DFT results

Pd₆Cu₂AuZn₃ in Cmmm by AM05 (remark: doubtful: it includes the strain energy of another functional's geometry) → energy of mixing from Pd2AuZn and Pd2CuZn in the P4/mmm structure 17.77 meV/atom
Pd₆CuAu₂Zn₃ in Cmmm by DFT-LDA (remark: doubtful: it includes the strain energy of another functional's geometry) → energy of mixing from Pd2AuZn and Pd2CuZn in the P4/mmm structure 15.38 meV/atom